Simulation summary

Q: What does WC give for cubic tin lead selenide (Sn3PbSe4) [Pm-3m] (remark: doubtful: it includes the strain energy of another functional's geometry)?
A: The energy of mixing ΔE_mix (reference states: PbSe and SnSe, both in space group Fm-3m) is 5.777 meV/atom.